Simulation summary

CCSD(T)//ωB97X-D3(BJ) predicts that the gas-phase dissociative electron attachment e⁻ + GaMe2(SiCl3) → GaMe(SiCl3)⁻ + CH3 (remark: not checked against measurements) has a thermochemical threshold energy at 0 K of 0.86 eV.